First-principles data

Si₂CN₄ (space group Aea2), -4.5% biaxial strain parallel to (010), zero out-of-plane strain; DD-r²SCANH; calculated smallest direct gap: 7.287 eV
WRu₂Pt (space group Amm2); PET-MAD-S 1.6 (machine-learned potential); bulk modulus: 281 GPa